Crystal, Case, Functional, Remark, Result
bare Ta(110), "ordered monolayer of the carboxylic acid C12H22O2 (R-COOH → RCOO* + ½ H2, R = undec-10-enyl)", rev-vdW-DF2, "not checked against measurements; a small difference, which magnifies errors; at one density or more, a carboxylate has bent over, and binds through its carbon too", reaction energy per additional molecule as coverage goes from 3.72 to 4.35 nm⁻² (negative if favourable) -3.0 eV; reaction energy per additional molecule as coverage goes from 4.35 to 5.21 nm⁻² (negative if favourable) -2.9 eV
clean Al(111), "ordered monolayer of the thiol C12H26S (R-SH → RS* + ½ H2, R = dodecyl)", rev-vdW-DF2, "not checked against measurements; a thicker slab binds a little more weakly; a small difference, which magnifies errors", reaction energy per additional molecule as coverage goes from 3.63 to 4.15 nm⁻² (negative if favourable) -2.1 eV; reaction energy per additional molecule as coverage goes from 4.15 to 4.84 nm⁻² (negative if favourable) -1.6 eV
clean RuO2(110) surface, "ordered monolayer of the carboxylic acid C13H26O2 (R-COOH → RCOO* + H*, R = dodecyl, H* on a surface anion)", r²SCAN+rVV10 on rev-vdW-DF2 geometries, "not checked against measurements; r2SCAN+rVV10's magnetism here may be an artefact; a small difference, which magnifies errors; at one density or more, not every molecule is bonded to the surface; at one density or more, protons moved, so the layer isn't quite the equation's product; at one density or more, without spin, though the layer may be magnetic", reaction energy per additional molecule as coverage goes from 3.40 to 5.10 nm⁻² (negative if favourable) -1.6 eV
clean rutile TiO2(110) slab, "ordered monolayer of the alcohol C4H10O (R-OH → RO* + H*, R = butyl, H* on a surface anion)", r²SCAN+rVV10 on rev-vdW-DF2 geometries, "not checked against measurements; sensitive to the slab's thickness; a small difference, which magnifies errors; at one density or more, protons moved, so the layer isn't quite the equation's product", reaction energy per additional molecule as coverage goes from 2.61 to 3.49 nm⁻² (negative if favourable) -1.7 eV
clean TiN(100) surface, "ordered monolayer of the alkyne C12H5F17 (R-C≡CH → RCC* + ½ H2, R = 1H,1H,2H,2H-perfluorodecyl)", rev-vdW-DF2, "not checked against measurements; a small difference, which magnifies errors", reaction energy per additional molecule as coverage goes from 2.80 to 3.20 nm⁻² (negative if favourable) -0.7 eV; reaction energy per additional molecule as coverage goes from 3.20 to 3.74 nm⁻² (negative if favourable) -0.9 eV
clean Rh(111), "ordered monolayer of the carboxylic acid C7H5F9O2 (R-COOH → RCOO* + ½ H2, R = 1H,1H,2H,2H-perfluorohexyl)", optB88-vdW on rev-vdW-DF2 geometries, "not checked against measurements; a small difference, which magnifies errors", reaction energy per additional molecule as coverage goes from 2.30 to 2.68 nm⁻² (negative if favourable) -1.9 eV; reaction energy per additional molecule as coverage goes from 2.68 to 3.22 nm⁻² (negative if favourable) -1.7 eV
bare Cu(110), "ordered monolayer of the amine C18H39N (R-NH2 → RNH2*, R = octadecyl)", optB88-vdW on rev-vdW-DF2 geometries, "not checked against measurements; a thicker slab binds a little more weakly; a small difference, which magnifies errors", reaction energy per additional molecule as coverage goes from 3.72 to 4.46 nm⁻² (negative if favourable) -3.1 eV; reaction energy per additional molecule as coverage goes from 4.46 to 5.58 nm⁻² (negative if favourable) -2.4 eV
clean ZrN(100) surface, "ordered monolayer of the carboxylic acid C7H6O2 (R-COOH → RCOO* + ½ H2, R = phenyl)", r²SCAN+rVV10 on rev-vdW-DF2 geometries, "not checked against measurements; a small difference, which magnifies errors", reaction energy per additional molecule as coverage goes from 3.18 to 3.82 nm⁻² (negative if favourable) -4.0 eV; reaction energy per additional molecule as coverage goes from 3.82 to 4.77 nm⁻² (negative if favourable) -3.9 eV
clean Ni(111), "ordered monolayer of the thiol C12H23F3S (R-SH → RS* + ½ H2, R = 12,12,12-trifluorododecyl)", r²SCAN+rVV10 on rev-vdW-DF2 geometries, "not checked against measurements; a small difference, which magnifies errors", reaction energy per additional molecule as coverage goes from 3.21 to 3.85 nm⁻² (negative if favourable) -2.7 eV; reaction energy per additional molecule as coverage goes from 3.85 to 4.81 nm⁻² (negative if favourable) -2.7 eV
clean Ta-terminated θ-TaN(0001), "ordered monolayer of the carboxylic acid C5H10O2 (R-COOH → RCOO* + ½ H2, R = butyl)", BEEF-vdW on rev-vdW-DF2 geometries, "not checked against measurements; the uncoated surface has a lower, rebuilt form; a small difference, which magnifies errors; at one density or more, a carboxylate has bent over, and binds through its carbon too", reaction energy per additional molecule as coverage goes from 3.84 to 4.48 nm⁻² (negative if favourable) -1.4 eV; reaction energy per additional molecule as coverage goes from 4.48 to 5.38 nm⁻² (negative if favourable) -1.1 eV
bare Pt(111), "ordered monolayer of the sulfonic acid C12H26O3S (R-SO3H → RSO3* + ½ H2, R = dodecyl)", rev-vdW-DF2, "not checked against measurements; a small difference, which magnifies errors; at one density or more, includes a rearrangement of the surface", reaction energy per additional molecule as coverage goes from 3.75 to 4.28 nm⁻² (negative if favourable) -0.8 eV; reaction energy per additional molecule as coverage goes from 4.28 to 5.00 nm⁻² (negative if favourable) -1.1 eV
clean TiC(100) surface, "ordered monolayer of the carboxylic acid C9H18O2 (R-COOH → RCOO* + ½ H2, R = octyl)", rev-vdW-DF2, "not checked against measurements; a small difference, which magnifies errors", reaction energy per additional molecule as coverage goes from 3.57 to 4.29 nm⁻² (negative if favourable) -1.7 eV; reaction energy per additional molecule as coverage goes from 4.29 to 5.36 nm⁻² (negative if favourable) -1.2 eV
clean monoclinic ZrO2(001), "ordered monolayer of C6H6O (R-OH → RO* + H*, R = phenyl, H* on a surface anion)", rev-vdW-DF2, "not checked against measurements; the surface may rebuild to a lower form; a small difference, which magnifies errors", reaction energy per additional molecule as coverage goes from 2.48 to 3.73 nm⁻² (negative if favourable) -1.9 eV
clean rutile SnO2(110) slab, "ordered monolayer of the alcohol C12H26O (R-OH → RO* + H*, R = dodecyl, H* on a surface anion)", BEEF-vdW on rev-vdW-DF2 geometries, "not checked against measurements; sensitive to the slab's thickness; a small difference, which magnifies errors", reaction energy per additional molecule as coverage goes from 2.33 to 3.11 nm⁻² (negative if favourable) -1.5 eV
clean Nb(110), "ordered monolayer of the phosphonic acid C12H27O3P (R-PO(OH)2 → RPO3H* + ½ H2, R = dodecyl)", BEEF-vdW on rev-vdW-DF2 geometries, "not checked against measurements; a small difference, which magnifies errors", reaction energy per additional molecule as coverage goes from 3.72 to 4.34 nm⁻² (negative if favourable) -3.2 eV; reaction energy per additional molecule as coverage goes from 4.34 to 5.21 nm⁻² (negative if favourable) -1.9 eV
clean Co(0001), "ordered monolayer of the alcohol C10H5F17O (R-OH → RO* + ½ H2, R = 1H,1H,2H,2H-perfluorodecyl)", r²SCAN+rVV10 on rev-vdW-DF2 geometries, "not checked against measurements; a small difference, which magnifies errors", reaction energy per additional molecule as coverage goes from 2.72 to 3.17 nm⁻² (negative if favourable) -2.5 eV; reaction energy per additional molecule as coverage goes from 3.17 to 3.81 nm⁻² (negative if favourable) -2.0 eV
clean MgO(100) surface, "ordered monolayer of the amine C6H7N (R-NH2 → RNH2*, R = phenyl)", optB88-vdW on rev-vdW-DF2 geometries, "not checked against measurements; a small difference, which magnifies errors; at one density or more, not every molecule is bonded to the surface", reaction energy per additional molecule as coverage goes from 3.79 to 4.55 nm⁻² (negative if favourable) -0.9 eV
unpassivated (10-10) face of wurtzite ZnO, "ordered monolayer of the phosphonic acid C12H24F3O3P (R-PO(OH)2 → RPO3H* + H*, R = 12,12,12-trifluorododecyl, H* on a surface anion)", BEEF-vdW on rev-vdW-DF2 geometries, "not checked against measurements; a small difference, which magnifies errors; at one density or more, protons moved, so the layer isn't quite the equation's product", reaction energy per additional molecule as coverage goes from 2.39 to 2.98 nm⁻² (negative if favourable) -3.8 eV; reaction energy per additional molecule as coverage goes from 2.98 to 3.98 nm⁻² (negative if favourable) -1.9 eV
clean NiAl(110) surface, "ordered monolayer of the phosphonic acid C12H27O3P (R-PO(OH)2 → RPO3* + H2, R = dodecyl)", optB88-vdW on rev-vdW-DF2 geometries, "not checked against measurements; a small difference, which magnifies errors; at one density or more, the molecules pull a cation off the surface, and may etch it", reaction energy per additional molecule as coverage goes from 3.46 to 4.33 nm⁻² (negative if favourable) -0.7 eV
hydroxylated monoclinic HfO2(-111) with 2.3 terminal and 2.3 bridging OH per nm², "ordered monolayer of the silanetriol C12H28O3Si (O-H* + R-Si(OH)3 → O-Si(OH)2R* + H2O, R = dodecyl)", r²SCAN+rVV10 on rev-vdW-DF2 geometries, "not checked against measurements; the silanes aren't cross-linked; a small difference, which magnifies errors; at one density or more, protons moved, so the layer isn't quite the equation's product; at one density or more, includes a rearrangement of the surface", reaction energy per additional molecule as coverage goes from 2.29 to 4.58 nm⁻² (negative if favourable) -1.4 eV
clean Ag(111), "ordered monolayer of the carboxylic acid C12H24O2 (R-COOH → RCOO* + ½ H2, R = undecyl)", rev-vdW-DF2, "not checked against measurements; a small difference, which magnifies errors", reaction energy per additional molecule as coverage goes from 3.97 to 4.63 nm⁻² (negative if favourable) -1.0 eV; reaction energy per additional molecule as coverage goes from 4.63 to 5.56 nm⁻² (negative if favourable) -1.5 eV
hydroxylated α-quartz SiO2(0001) (9.7 geminal silanols/nm²), "ordered monolayer of the aminosilane C10H12F5NSi (O-H* + R-SiMe2(NMe2) → O-SiMe2R* + HNMe2, R = pentafluorophenyl)", optB88-vdW on rev-vdW-DF2 geometries, "not checked against measurements; a small difference, which magnifies errors", reaction energy per additional molecule as coverage goes from 1.95 to 2.44 nm⁻² (negative if favourable) 0.0 eV